DFT results

Task: estimate the ωB97M-V//ωB97X-D3(BJ) result for the gas-phase dissociation MoCp(NO)⁻ → MoCp⁻ + NO (remark: not checked against measurements).
Answer: reaction energy for dissociation at 0 K 3.50 eV

Q: What does ωB97M-V//ωB97X-D3(BJ) give for SiCl2(NiPr2)⁺ → Cl⁺ + SiCl(NiPr2) in the gas phase (remark: not checked against measurements)?
A: The reaction energy for dissociation at 0 K is 9.32 eV.

Task: estimate the ωB97M-V//ωB97X-D3(BJ) result for the gas-phase dissociation Ni(dmamp)2⁻ → Ni(dmamp)⁻ + dmamp (dmamp: 1-dimethylamino-2-methyl-2-propoxo) (remark: not checked against measurements; the double hybrid and the other functionals disagree; a ground state's spin is unsure).
Answer: reaction energy for dissociation at 0 K 4.49 eV

Task: estimate the ωB97M-V//ωB97X-D3(BJ) result for the gas-phase dissociation Zr(OMe)3(SMe)⁻ → Zr(OMe)3⁻ + SMe (remark: not checked against measurements; the ion is at best metastable; a dipole-bound anion wouldn't show in this basis).
Answer: reaction energy for dissociation at 0 K 3.27 eV

Task: estimate the ωB97M-V//ωB97X-D3(BJ) result for the gas-phase dissociation SeO2(OH)⁻ → SeO2⁻ + OH (remark: not checked against measurements).
Answer: reaction energy for dissociation at 0 K 3.03 eV

Task: estimate the ωB97M-V//ωB97X-D3(BJ) result for the gas-phase dissociation AsH(vinyl)⁺ → AsH + C2H3⁺ (remark: not checked against measurements).
Answer: reaction energy for dissociation at 0 K 3.39 eV

Task: estimate the ωB97M-V//ωB97X-D3(BJ) result for the gas-phase dissociation B(SH)⁺ → B + SH⁺ (remark: not checked against measurements).
Answer: reaction energy for dissociation at 0 K 5.41 eV

Q: What does ωB97M-V//ωB97X-D3(BJ) give for GaOCl⁻(g) → GaCl⁻(g) + O(g) (remark: not checked against measurements)?
A: The reaction energy for dissociation at 0 K is 4.54 eV.

Q: What does ωB97M-V//ωB97X-D3(BJ) give for ZrOCl⁻(g) → ZrO⁻(g) + Cl(g) (remark: not checked against measurements; spin-contaminated)?
A: The reaction energy for dissociation at 0 K is 5.25 eV.

Task: estimate the ωB97M-V//ωB97X-D3(BJ) result for the gas-phase fragmentation of the loose ion–neutral complex BCl(NH3)⁻ to Cl⁻ + B(NH3) (remark: not checked against measurements; the ion is at best metastable; a dipole-bound anion wouldn't show in this basis).
Answer: reaction energy for dissociation at 0 K 1.31 eV

Task: estimate the ωB97M-V//ωB97X-D3(BJ) result for the gas-phase dissociation MoO2Cl(OH)⁺ → MoO2(OH) + Cl⁺ (remark: not checked against measurements).
Answer: reaction energy for dissociation at 0 K 5.91 eV

Q: What does ωB97M-V//ωB97X-D3(BJ) give for the dissociation of MoF4(NH2)⁺ into MoF4⁺ and NH2 in the gas phase (remark: not checked against measurements)?
A: The reaction energy for dissociation at 0 K is 2.92 eV.

Task: estimate the ωB97M-V//ωB97X-D3(BJ) result for the gas-phase dissociation Si2H3⁺ → SiH2Si + H⁺ (parent molecule: disilenyl radical) (remark: not checked against measurements).
Answer: reaction energy for dissociation at 0 K 8.90 eV

Task: estimate the ωB97M-V//ωB97X-D3(BJ) result for the gas-phase dissociation Pd(allyl)F⁻ → Pd(allyl)⁻ (rearranged) + F (remark: not checked against measurements).
Answer: reaction energy for dissociation at 0 K 4.83 eV

Q: What does ωB97M-V//ωB97X-D3(BJ) give for the dissociation of gaseous Mo(PF3)2⁻ into Mo(PF3)⁻ and PF3 (remark: not checked against measurements; a ground state's spin is unsure; spin-contaminated)?
A: The reaction energy for dissociation at 0 K is 2.11 eV.

Q: What does ωB97M-V//ωB97X-D3(BJ) give for the gas-phase dissociation TaH2Cl3⁺ (rearranged) → TaHCl3⁺ + H (remark: not checked against measurements)?
A: The reaction energy for dissociation at 0 K is 1.48 eV.